Crystal & Space group & Theory & Electron effective mass [m_e] \\
\hline
Li2EuGeSeS3 & Cm & r²SCAN & 0.48 \\